Computed values

Zr4VCr3Ge4 (space group C2/m, no. 12) / SevenNet-0 (machine-learned potential) / bulk modulus: 155 GPa